DFT results

Hf substituting for Ti in TiSi3C4 (P-4m2) (1 in 4) was studied in DFT-PBE (remark: doubtful: it includes the strain energy of another functional's geometry), where its ΔE_sub equals 0.32 eV.

An In_W center in WVS4 (#187) (on 1 of 4 sublattice sites) was studied in vdW-DF-cx (remark: doubtful: it includes the strain energy of another functional's geometry), where its ΔE_sub equals 5.46 eV.

A Ta_Zr center in cubic Laves phase ZrZn2 (on 1 of 8 sublattice sites) was studied in LAK (remark: doubtful: it includes the strain energy of another functional's geometry), where its ΔE_sub equals 0.79 eV.

A Sn_Hf center (site 1 of 3) in Hf3SSe5 (#156) (on 1 of 12 sublattice sites) was studied in PBE+D3(BJ), where its ΔE_sub equals 3.56 eV.

Within DFT-PBEsol, Si substituting for Al in wurtzite AlAs (P63mc) (1 in 24) is found to have a ΔE_sub of 1.81 eV.

A Zn_Si center (next to 4 Co) in Co2NiSi6 (#164) (on 1 of 24 sublattice sites) was studied in DFT-PBE (remark: doubtful), where its ΔE_sub equals 1.05 eV.

Within r2SCAN+rVV10, a Sb_Sn center in 2H-SnS2 (1-in-18 doping, with -1.6% equibiaxial strain parallel to (0001)) is found to have a ΔE_sub of 1.33 eV.

Within PET-OMat-S (machine-learned potential), Fe substituting for W (next to 2 Mo and 6 W) in TaW5Mo2 (Pm) (1 in 20) is found to have a ΔE_sub of 1.01 eV.

Within DFT-PBE, a Sb_Zr center in Zr2GeSiO8 (#115) (on 1 of 4 sublattice sites) (remark: doubtful: it includes the strain energy of another functional's geometry) is found to have a ΔE_sub of 7.59 eV.

A Pt_Ni center in NiSi (#59) (on 1 of 16 sublattice sites) was studied in DFT-PBEsol, where its ΔE_sub equals 0.05 eV.

Within optB88-vdW, Ta substituting for Nb in YNbB4 (Pmmm) (1 in 4) (remark: doubtful: it includes the strain energy of another functional's geometry) is found to have a ΔE_sub of 0.05 eV.

A Sn_Bi center in tetragonal Bi2Pd (1-in-18 doping, with -1.2% equibiaxial strain parallel to (001)) was studied in PBE+D3(BJ), where its ΔE_sub equals -0.21 eV.

A Cl_O center (site 5 of 6) in MgCdZnO3 (#156) (on 1 of 18 sublattice sites) was studied in DFT-PBEsol (remark: doubtful), where its ΔE_sub equals 1.70 eV.

A Lu_Ag center in Heusler LiAg2In (#225) (on 1 of 16 sublattice sites) was studied in DFT-PBE (remark: doubtful), where its ΔE_sub equals 0.48 eV.

Mo substituting for Re in W6Re (P-1) (1 in 4) was studied in DFT (r2SCAN) (remark: doubtful: it includes the strain energy of another functional's geometry), where its ΔE_sub equals -0.25 eV.

Within DFT (r2SCAN), a B_N center (next to 2 Ti and 4 Zr) in ZrTiN2 (#10) (on 1 of 16 sublattice sites) (remark: doubtful: it includes the strain energy of another functional's geometry) is found to have a ΔE_sub of 2.46 eV.

Within DFT-PBE, Sn substituting for Ge in Hf3Ge2 (P4/mbm) (1 in 12) (remark: doubtful: it includes the strain energy of another functional's geometry) is found to have a ΔE_sub of 1.23 eV.

Within r2SCAN+D3(BJ), a Ga_Si center (site 1 of 2) in GeSi3O8 (#5) (on 1 of 12 sublattice sites) (remark: doubtful: it includes the strain energy of another functional's geometry) is found to have a ΔE_sub of 6.26 eV.

A Ga_Ge center in GeSc2Te4 (#119) (on 1 of 5 sublattice sites) was studied in PET-OMat-S (machine-learned potential), where its ΔE_sub equals -0.35 eV.

A Zr_Ti center (next to 6 Si, 2 Ti and 4 W) in Ti2WMoSi4 (#25) (on 1 of 8 sublattice sites) was studied in MS2 (remark: doubtful: it includes the strain energy of another functional's geometry), where its ΔE_sub equals 0.51 eV.

Si substituting for As in SrAuAs (Cmcm) (under +3% of biaxial strain in the (10-10) plane (on the ordered crystal's own axes), 1 in 8) was studied in DFT-PBE, where its ΔE_sub equals 0.73 eV.

Within DFT-PBEsol, a Zr_In center in InN (on 1 of 18 sublattice sites) is found to have a ΔE_sub of -3.26 eV.

P substituting for S in TaInS2 (P3m1) (1 in 18) was studied in SevenNet-l3i5 (machine-learned potential), where its ΔE_sub equals 1.09 eV.

Within PBE+D3(BJ), a Sb_Mo center in TaMoS2Te2 (#187) (on 1 of 4 sublattice sites) is found to have a ΔE_sub of 3.40 eV.

A F_O center (next to 4 Be) in Be3CuO4 (#38) (on 1 of 16 sublattice sites) was studied in DFT (r2SCAN) (remark: doubtful: it includes the strain energy of another functional's geometry), where its ΔE_sub equals -1.61 eV.

An O_N center in Cu2NF (#115) (on 1 of 8 sublattice sites) was studied in DFT-PBE (remark: doubtful: it includes the strain energy of another functional's geometry), where its ΔE_sub equals -2.12 eV.

A Sb_W center (site 2 of 2) in NbW2MoSe8 (#156) (on 1 of 8 sublattice sites) was studied in PET-MAD-S 1.6 (machine-learned potential) (remark: doubtful: it includes the strain energy of another functional's geometry), where its ΔE_sub equals 3.99 eV.

Within SevenNet-0 (machine-learned potential), a Si_N center (next to 1 Al, 1 In and 4 Sc) in AlSc2InN4 (#139) (on 1 of 16 sublattice sites) is found to have a ΔE_sub of 6.13 eV.

Within DFT (LDA), a S_Se center in WVSe2Te2 (#187) (on 1 of 8 sublattice sites) (remark: doubtful: it includes the strain energy of another functional's geometry) is found to have a ΔE_sub of -0.72 eV.

A Zn substitutional on B (site 4 of 4) in AlB₄N₄P (R3m) (1 in 16) was studied in DFT-PBE, where its ΔE_sub equals 3.63 eV.

Within MACE-MPA-0 (machine-learned potential), Sb substituting for Se in MnSe (C2/m) (under +2% of biaxial strain in the (11-20) plane, 1 in 18) is found to have a ΔE_sub of 1.28 eV.

A S_Se center in AgSnSe2 (#166) (on 1 of 14 sublattice sites) was studied in DFT-PBE, where its ΔE_sub equals 0.09 eV.